First-principles data

| Compound | Space group | System | Method | Remark | Result |
|---|---|---|---|---|---|
| Na3OCl | Pm-3m | interstitial Cl | r2SCAN with HSE06 band edges | - | transition level (-1/+1) above E$_{v}$ 0.86 eV; transition level (-1/+1) below E$_{c}$ 2.72 eV |
| praseodymium oxytelluride | I4/mmm | H interstitial defect ($\mathrm{H_{i}}$) | r2SCAN with HSE06 band edges | 4f levels left out | transition level (-1/+1) above E$_{v}$ 0.98 eV; transition level (-1/+1) below E$_{c}$ 1.38 eV |
| ZnTe | F-43m | N on Te's site | HSE06 | - | acceptor level (-1/0) above E$_{v}$ 0.08 eV; acceptor level (-1/0) below E$_{c}$ 2.24 eV |
| BaHfN$_{2}$ | P4/nmm | interstitial Ba ($\mathrm{Ba_{i}}$) | HSE06 | further charges may be stable | double donor level (+1/+2) above E$_{v}$ 2.26 eV; double donor level (+1/+2) below E$_{c}$ 0.02 eV; donor level (0/+1) above E$_{v}$ 2.29 eV; donor level (0/+1) below E$_{c}$ 0.00 eV |